Calculated properties

Crystal; System; Method; Remark; Result
non-crystalline SiO2 with 4.1 surface OH groups per square nanometer; "reaction O-H* + Ru(EtCp)2 → O-Ru(EtCp)* + EtCpH (Ru(EtCp)2 = bis(ethylcyclopentadienyl)ruthenium) at a full inhibitor layer of phenol (bound by phenol + OH* → C6H5O* + H2O; 4.1 per nm²), less one molecule per cell,, 1.45 nm² cell, gas at 10 Pa"; transition-state theory on HSE06-D3(BJ)//r2SCAN+rVV10; "not checked against measurements; from a constrained structure, not a true saddle; one patch of a glass that a learned potential made; the final products' energy is unknown; the slab has a lower form; with estimated vibrations"; "log10 of the net rate per site in s⁻¹, ignoring competing reactions (150 °C) -69.7; log10 of the net rate per site in s⁻¹, ignoring competing reactions (250 °C) -57.0; log10 of the net rate per site in s⁻¹, ignoring competing reactions (350 °C) -48.4"
non-crystalline Al2O3 with 7.2 surface OH groups per square nanometer; "reaction O-[C4H12NSi]* + WCl5 → O-WCl4* + [C4H12NSi]Cl at a full inhibitor layer of bis(dimethylamino)dimethylsilane (bound by SiMe2(NMe2)2 + H* → SiC4H12N* + C2H7N; 1.8 per nm²), 1.11 nm² cell, gas at 10 Pa"; transition-state theory on rev-vdW-DF2//r2SCAN+rVV10; "not checked against measurements; from a constrained structure, not a true saddle; one patch of a glass that a learned potential made; the slab has a lower form; the true top may be higher; with estimated vibrations"; "log10 of the net rate per site in s⁻¹, ignoring competing reactions (250 °C) 1.3; log10 of the net rate per site in s⁻¹, ignoring competing reactions (400 °C) 0.6; log10 of the net rate per site in s⁻¹, ignoring competing reactions (550 °C) 0.2"
(0001) surface of wurtzite CoO bearing 5.7 bridging OH groups per square nanometre, representing cobalt native oxide; "reaction O-H* + Ru(tmm)(CO)3 → O-Ru(CO)3(tmm·H)* (Ru(tmm)(CO)3 = tricarbonyl(trimethylenemethane)ruthenium) at a full inhibitor layer of butanethiol (bound by BuSH + OH* → C4H9S* + H2O; 5.7 per nm²), less one molecule per cell,, 1.40 nm² cell, gas at 10 Pa"; transition-state theory on HSE06-D3(BJ)//r2SCAN+rVV10; "not checked against measurements; a higher saddle may lie on the way; from a constrained structure, not a true saddle; other bonds change too; with estimated vibrations"; "log10 of the net rate per site in s⁻¹, ignoring competing reactions (150 °C) -34.9; log10 of the net rate per site in s⁻¹, ignoring competing reactions (250 °C) -28.4; log10 of the net rate per site in s⁻¹, ignoring competing reactions (350 °C) -24.0"
amorphous Si3N4 with 4.3 NH2 and 4.3 NH per nm², carrying the product of CoCp(CO)2 → Co(C5H5)(CO)* + CO; reaction Co(C5H5)(CO)* + H2 → Co(C5H5)(CO)(H2) (which leaves the surface, with the co-reactant's H-H bond parted), 1.16 nm² cell, gas at 10 Pa; transition-state theory on optB88-vdW//r2SCAN+rVV10; "not checked against measurements; a lower path may exist; a spin crossing wasn't calculated; a structure isn't fully relaxed; its edge-sharing tetrahedra may be unusually reactive; its electronic state is in doubt; one patch of a glass that a learned potential made; the precursor's own reaction is doubtful; the slab has a lower form"; "log10 of the net rate per site in s⁻¹, ignoring competing reactions (150 °C) -8.2; log10 of the net rate per site in s⁻¹, ignoring competing reactions (250 °C) -5.8; log10 of the net rate per site in s⁻¹, ignoring competing reactions (350 °C) -4.2; log10 of the net rate per site in s⁻¹, ignoring competing reactions (450 °C) -3.0"
hydroxylated (0001) surface of wurtzite ZnO with 5.6 bridging OH groups per nm²; "reaction Hf(NMe2)4 → Hf(NMe2)3* + NMe2* (Hf(NMe2)4 = tetrakis(dimethylamido)hafnium) at a full inhibitor layer of (dimethylamino)trimethylsilane (bound by SiMe3(NMe2) + H* → SiC3H9* + C2H7N; 2.8 per nm²), less one molecule per cell,, 1.44 nm² cell, gas at 10 Pa"; transition-state theory on r2SCAN+rVV10; "not checked against measurements; a lower path may exist; a surface atom is drawn up, over an unknown barrier; from a constrained structure, not a true saddle; other bonds change too; the polar slab has an unscreened field; the top may be a constrained point on the way into the layer; with estimated vibrations"; "log10 of the net rate per site in s⁻¹, ignoring competing reactions (150 °C) -6.9; log10 of the net rate per site in s⁻¹, ignoring competing reactions (250 °C) -5.2; log10 of the net rate per site in s⁻¹, ignoring competing reactions (350 °C) -5.6"
Si(100)-(2×1), with one H on each dimer atom, carrying the product of Si-H* + Mo(NMe2)4 → Si-Mo(NMe2)3* + HNMe2; reaction Mo(NMe2)3* + H2 → MoH(NMe2)2* + HNMe2, 1.18 nm² cell, gas at 10 Pa; transition-state theory on r2SCAN+rVV10; "not checked against measurements; a lower path may exist; the precursor's own reaction is doubtful"; "log10 of the net rate per site in s⁻¹, ignoring competing reactions (150 °C) -7.5; log10 of the net rate per site in s⁻¹, ignoring competing reactions (250 °C) -5.5; log10 of the net rate per site in s⁻¹, ignoring competing reactions (350 °C) -4.2; log10 of the net rate per site in s⁻¹, ignoring competing reactions (450 °C) -3.2"
clean TiN(100) surface; "reaction RuCpEt(CO)2 → Ru(C5H5)Et(CO)* + CO* (RuCpEt(CO)2 = dicarbonyl(cyclopentadienyl)(ethyl)ruthenium) at a full inhibitor layer of bis(dimethylamino)dimethylsilane (bound by SiMe2(NMe2)2 → SiC4H12N* + C2H6N*; 1.1 per nm²), less one molecule per cell,, 1.78 nm² cell, gas at 10 Pa"; transition-state theory on optB88-vdW//r2SCAN+rVV10; "not checked against measurements; an unconfirmed saddle; other bonds change too; the product can fall back, so it assumes a further step that takes 1 s; with estimated vibrations"; "log10 of the net rate per site in s⁻¹, ignoring competing reactions (150 °C) -4.1; log10 of the net rate per site in s⁻¹, ignoring competing reactions (250 °C) -6.4; log10 of the net rate per site in s⁻¹, ignoring competing reactions (350 °C) -8.0"
Ru(0001) + (2×2)-O_hcp at θ = 1/4; "reaction C3H9Si* → CH3* + C2H6Si* at a full inhibitor layer of (dimethylamino)trimethylsilane (bound by SiMe3(NMe2) → SiC3H9* + C2H6N*; 1.1 per nm²), 1.76 nm² cell"; transition-state theory on optB88-vdW//r2SCAN+rVV10; "r2SCAN+rVV10 missed its lab check on layers' densities and losses; faster ways of decomposing weren't searched; the product can fall back, so it assumes a further step that takes 1 s; the products may lie far above their lowest places; with estimated vibrations"; "log10 of the net rate per site in s⁻¹, ignoring competing reactions (150 °C) -12.2; log10 of the net rate per site in s⁻¹, ignoring competing reactions (250 °C) -10.0; log10 of the net rate per site in s⁻¹, ignoring competing reactions (350 °C) -8.5; log10 of the net rate per site in s⁻¹, ignoring competing reactions (450 °C) -7.4"
amorphous HfO2 with 6.7 OH per nm²; reaction O-H* + CoCp(CO)2 → O-Co(CO)2* + CpH (CoCp(CO)2 = dicarbonyl(cyclopentadienyl)cobalt), 1.19 nm² cell, gas at 10 Pa; transition-state theory on r2SCAN+rVV10; "this method missed its lab check on sticking probabilities; one patch of a glass that a learned potential made; other bonds change too; the saddle may be that of another motion; with estimated vibrations"; "log10 of the net rate per site in s⁻¹, ignoring competing reactions (150 °C) -13.2; log10 of the net rate per site in s⁻¹, ignoring competing reactions (250 °C) -10.8; log10 of the net rate per site in s⁻¹, ignoring competing reactions (350 °C) -9.2; log10 of the net rate per site in s⁻¹, ignoring competing reactions (450 °C) -8.0"
bare Cu(111); "reaction HfCl4 → HfCl3* + Cl* at a full inhibitor layer of butylsilane (bound by SiH3(nBu) → SiC4H11* + ½ H2; 6.1 per nm²), 1.48 nm² cell, gas at 10 Pa"; transition-state theory on optB88-vdW//r2SCAN+rVV10; "not checked against measurements; a surface atom is drawn up, over an unknown barrier; from a constrained structure, not a true saddle; the final products' energy is unknown; with estimated vibrations"; "log10 of the net rate per site in s⁻¹, ignoring competing reactions (150 °C) -52.7; log10 of the net rate per site in s⁻¹, ignoring competing reactions (250 °C) -42.6; log10 of the net rate per site in s⁻¹, ignoring competing reactions (350 °C) -35.7"
AlN(0001), with NH2 on three in four of the top Al atoms and NH3 on the rest, carrying the product of N-H* + MoO2(acac)2 → N-MoO(OH)(acac)2*; reaction MoO(OH)(acac)2* + H2 → MoHO(OH)(acac)* + Hacac, 1.00 nm² cell, gas at 10 Pa; transition-state theory on rev-vdW-DF2//r2SCAN+rVV10; "not checked against measurements; an unconfirmed saddle; the adsorbed and transition states count from slightly different forms of the surface; the polar slab has an unscreened field; the precursor's own reaction is doubtful; the saddle covers only part of the step; with estimated vibrations"; "log10 of the net rate per site in s⁻¹, ignoring competing reactions (150 °C) -7.4; log10 of the net rate per site in s⁻¹, ignoring competing reactions (250 °C) -5.3; log10 of the net rate per site in s⁻¹, ignoring competing reactions (350 °C) -3.8; log10 of the net rate per site in s⁻¹, ignoring competing reactions (450 °C) -2.7"
bare Pt(111); "reaction MoO2Cl2 → MoO2Cl* + Cl* at a full inhibitor layer of butylphosphonic acid (bound by BuPO3H2 → PC4H10O3* + ½ H2; 4.8 per nm²), less one molecule per cell,, 1.67 nm² cell, gas at 10 Pa"; transition-state theory on r2SCAN+rVV10; "not checked against measurements; an unconfirmed saddle; the product can fall back, so it assumes a further step that takes 1 s; the reference layer relaxed to a lower form; with estimated vibrations"; "log10 of the net rate per site in s⁻¹, ignoring competing reactions (250 °C) -2.3; log10 of the net rate per site in s⁻¹, ignoring competing reactions (400 °C) -2.2; log10 of the net rate per site in s⁻¹, ignoring competing reactions (550 °C) -4.0"
Co(0001) (clean surface); "reaction C4H7O* + H2O → butanal + OH* at a full inhibitor layer of butanal (bound by butanal → C4H7O* + ½ H2; 6.1 per nm²), 1.47 nm² cell, gas at 10 Pa"; transition-state theory on optB88-vdW//r2SCAN+rVV10; "r2SCAN+rVV10 missed its lab check on layers' densities and losses; a higher saddle may lie on the way; other bonds change too"; "log10 of the net rate per site in s⁻¹, ignoring competing reactions (150 °C) -14.5; log10 of the net rate per site in s⁻¹, ignoring competing reactions (250 °C) -11.6; log10 of the net rate per site in s⁻¹, ignoring competing reactions (350 °C) -9.7; log10 of the net rate per site in s⁻¹, ignoring competing reactions (450 °C) -8.2"
amorphous MoO3 with 4.1 OH per nm² (a model of molybdenum's native oxide); "reaction C4H10O3P* + H2O → BuPO3H2 + OH* at a full inhibitor layer of butylphosphonic acid (bound by BuPO3H2 + OH* → PC4H10O3* + H2O; 3.4 per nm²), 1.46 nm² cell, gas at 10 Pa"; transition-state theory on ωB97M-V//r2SCAN+rVV10; "r2SCAN+rVV10 missed its lab check on layers' densities and losses; from a constrained structure, not a true saddle; one patch of a glass that a learned potential made; with estimated vibrations"; "log10 of the net rate per site in s⁻¹, ignoring competing reactions (150 °C) -9.7; log10 of the net rate per site in s⁻¹, ignoring competing reactions (250 °C) -7.2; log10 of the net rate per site in s⁻¹, ignoring competing reactions (350 °C) -5.5; log10 of the net rate per site in s⁻¹, ignoring competing reactions (450 °C) -4.2"
W(110) (clean surface); "reaction Ta(NtBu)(NMe2)3 → Ta(NtBu)(NMe2)2* + NMe2* (Ta(NtBu)(NMe2)3 = (tert-butylimido)tris(dimethylamido)tantalum) at a full inhibitor layer of butanethiol (bound by BuSH → C4H9S* + ½ H2; 6.1 per nm²), less one molecule per cell,, 1.48 nm² cell, gas at 10 Pa"; transition-state theory on r2SCAN+rVV10; "not checked against measurements; from a constrained structure, not a true saddle; the final products' energy is unknown; the reference layer relaxed to a lower form; with estimated vibrations"; "log10 of the net rate per site in s⁻¹, ignoring competing reactions (150 °C) -71.6; log10 of the net rate per site in s⁻¹, ignoring competing reactions (250 °C) -59.2; log10 of the net rate per site in s⁻¹, ignoring competing reactions (350 °C) -50.8"
model Ru native oxide: disordered RuO2 overlayer on Ru(0001), 3.8 OH per nm²; "reaction Ru(EtCp)2 → C14H17Ru* + H* (by C-H scission, on the surface's metal atoms; Ru(EtCp)2 = bis(ethylcyclopentadienyl)ruthenium) at a full inhibitor layer of aniline (bound by aniline + OH* → C6H6N* + H2O; 3.8 per nm²), less one molecule per cell,, 1.57 nm² cell, gas at 10 Pa"; transition-state theory on rev-vdW-DF2//r2SCAN+rVV10; "not checked against measurements; its electronic state is in doubt; one patch of a glass that a learned potential made; other bonds change too; the inhibitors move aside, over an unknown barrier; the product can fall back, so it assumes a further step that takes 1 s; with estimated vibrations"; "log10 of the net rate per site in s⁻¹, ignoring competing reactions (150 °C) -10.4; log10 of the net rate per site in s⁻¹, ignoring competing reactions (250 °C) -11.2; log10 of the net rate per site in s⁻¹, ignoring competing reactions (350 °C) -11.7"
Mo(110) (clean surface); "reaction MoF6 → MoF5* + F* at a full inhibitor layer of pyridine (bound by pyridine → C5H4N* + ½ H2; 4.6 per nm²), 1.54 nm² cell, gas at 10 Pa"; transition-state theory on r2SCAN+rVV10; "not checked against measurements; each molecule is taken to wait as the bound ion; from a constrained structure, not a true saddle; the adsorbed precursor is ionized, so this holds only at about one per cell; the product can fall back, so it assumes a further step that takes 1 s; the top may be a constrained point on the way into the layer; with estimated vibrations"; "log10 of the net rate per site in s⁻¹, ignoring competing reactions (250 °C) -7.1; log10 of the net rate per site in s⁻¹, ignoring competing reactions (400 °C) -5.7; log10 of the net rate per site in s⁻¹, ignoring competing reactions (550 °C) -4.8"
H/4H-SiC(0001) (one H on every first-layer Si); reaction Si-H* + Hf(MeCp)2Me(OMe) → Si-Me* + HfH(MeCp)2(OMe) (Hf(MeCp)2Me(OMe) = methoxo(methyl)bis(methylcyclopentadienyl)hafnium), 0.98 nm² cell, gas at 10 Pa; transition-state theory on r2SCAN+rVV10; "this method missed its lab check on sticking probabilities; a lower path may exist; on the hexagonally stacked one of this polytype's two terraces; with estimated vibrations"; "log10 of the net rate per site in s⁻¹, ignoring competing reactions (150 °C) -28.3; log10 of the net rate per site in s⁻¹, ignoring competing reactions (250 °C) -23.7; log10 of the net rate per site in s⁻¹, ignoring competing reactions (350 °C) -20.6; log10 of the net rate per site in s⁻¹, ignoring competing reactions (450 °C) -18.3"
amorphous WO3 with 4.1 OH per nm² (a model of tungsten's native oxide), carrying the product of Mo(PhEt)2 → Mo(PhEt)* + PhEt; reaction Mo(PhEt)* + H2 → MoH(PhEt·H)*, 1.46 nm² cell, gas at 10 Pa; transition-state theory on rev-vdW-DF2//r2SCAN+rVV10; "not checked against measurements; a higher saddle may lie on the way; a lower path may exist; one patch of a glass that a learned potential made; the precursor's own reaction is doubtful; the product can fall back, so it assumes a further step that takes 1 s; with estimated vibrations"; "log10 of the net rate per site in s⁻¹, ignoring competing reactions (150 °C) -11.1; log10 of the net rate per site in s⁻¹, ignoring competing reactions (250 °C) -10.9; log10 of the net rate per site in s⁻¹, ignoring competing reactions (350 °C) -10.8; log10 of the net rate per site in s⁻¹, ignoring competing reactions (450 °C) -10.7"
bare (001) face of TiSi2 in the C54 structure (Strukturbericht notation); "reaction Hf(NMe2)4 → Hf(NMe2)3* + NMe2* (Hf(NMe2)4 = tetrakis(dimethylamido)hafnium) at a full inhibitor layer of (dimethylamino)trimethylsilane (bound by SiMe3(NMe2) → SiC3H9* + C2H6N*; 1.3 per nm²), less one molecule per cell,, 1.57 nm² cell, gas at 10 Pa"; transition-state theory on optB88-vdW//r2SCAN+rVV10; "not checked against measurements; the product can fall back, so it assumes a further step that takes 1 s; the slab has a lower form; with estimated vibrations"; "log10 of the net rate per site in s⁻¹, ignoring competing reactions (150 °C) -2.2; log10 of the net rate per site in s⁻¹, ignoring competing reactions (250 °C) -1.5; log10 of the net rate per site in s⁻¹, ignoring competing reactions (350 °C) -1.1"